DFT results

## barium scandium titanium oxide (BaSc$_{2}$TiO$_{6}$) [#155], under 2.5 GPa
PBE results
volumetric change: -2.391 %

## gallium(III) nitride (GaN) [#194], under 1.5 GPa
rVV10 results
volumetric change: -4.912 %

## lead cadmium selenide (PbCdSe$_{2}$) [#160], under 1 GPa
PBEsol results
volumetric change: -2.499 %

## tantalum chromium nitride (Ta$_{2}$CrN$_{3}$) [#189], under 3 GPa
PBEsol results
volumetric change: -0.914 %

## PbCdTe2 [P3m1], at 0.5 GPa
LDA results
volumetric change: -1.461 %

## ordered In$_{0.5}$Al$_{0.5}$Sb [#115], under 4 GPa
r2SCAN results
volumetric change: -6.656 %

## LiBiGe$_{2}$O$_{6}$ [#123], under 9 GPa
PBE results
volumetric change: -4.562 %

## MgTiO3 [I4/mcm], at 6 GPa
PBE results
volumetric change: -3.159 %

## AgCrSSe [#160], under 1.5 GPa
PBE results
volumetric change: -2.018 %

## ordered InP$_{0.5}$Sb$_{0.5}$ [#156], under 3 GPa
LDA results
volumetric change: -4.724 %

## barium bismuth niobium oxide (Ba$_{2}$BiNbO$_{6}$) [#123], under 2 GPa
PBEsol results
volumetric change: -1.465 %

## ordered Ge$_{0.5}$Si$_{0.5}$O$_{2}$ [#186], under 5 GPa
PBEsol results
volumetric change: -3.366 %

## ordered Sn$_{0.5}$Ge$_{0.5}$ [#186], under 1 GPa
PBEsol results
volumetric change: -1.794 %

## potassium manganese phosphide (KMnP) [#129], under 4 GPa
PBE results
remark: not the ground state
volumetric change: -25.18 %

## wurtzite MgO [P63mc], at 4.5 GPa
PBEsol results
volumetric change: -9.463 %

## NbSnS2 [P63/mmc], at 6 GPa
r2SCAN results
volumetric change: -6.242 %

## hcp cadmium metal [#194], under 2 GPa
PBEsol results
volumetric change: -3.115 %

## InAl3N4 [P3m1], at 6 GPa
PBEsol results
volumetric change: -3.098 %

## Pb2TiNbO6 [P4/mmm], at 10 GPa
PBEsol results
volumetric change: -4.633 %

## yttrium aluminum silicide (YAl$_{2}$Si$_{2}$) [#164], under 4 GPa
PBEsol results
volumetric change: -4.279 %

## Ca2TiSnO6 [P4/mmm], at 3 GPa
r2SCAN results
volumetric change: -1.579 %

## Ni-Co-In compound NiCoIn [#194], under 8 GPa
PBE results
volumetric change: -5.179 %

## Co-Au-Cu compound CoAuCu [#156], under 7.5 GPa
PBE results
volumetric change: -4.264 %

## lithium metathioborate (LiBS$_{2}$) [#160], under 6 GPa
PBE results
volumetric change: -8.113 %